Calculated properties

Compound	Case	Functional	Remark	Result
adsorbed MoO₂Cl₂ on amorphous InGaZnO₄ at an OH coverage of 6.9 groups per nm²	molecular adsorption, coverage 0.86 nm⁻²	r2SCAN+rVV10	partly dissociated, with a bond stretched by over 18%; one small patch, and a learned potential made the glass; the surface is metastable, as it has a lower form; at best metastable, as a reacted form is lower in r2SCAN+rVV10; a bond of the surface opens	shortest bond from adsorbate Cl to surface Ga 2.34 Å; shortest bond from adsorbate Mo to surface O 1.91 Å; shortest bond from adsorbate O to surface Zn 2.19 Å; shortest hydrogen bond (O-H···O, from the surface's H to the acceptor) 1.68 Å; largest change in Mo-Cl bond length on adsorption 0.562 Å; largest change in Mo-O bond length on adsorption 0.036 Å
AlMe2Cl adsorbed on bare β-Ga2O3(010)	coverage 0.73 per nm², intact	r2SCAN+rVV10	the surface is metastable, as it has a lower form; at best metastable, as a reacted form is lower in r2SCAN+rVV10	shortest bond from adsorbate Cl to surface Ga 2.28 Å; shortest bond from adsorbate C to surface Ga 2.07 Å; shortest bond from adsorbate Al to surface O 1.79 Å; largest change in Al-C bond length on adsorption 0.346 Å; largest change in Al-Cl bond length on adsorption 0.292 Å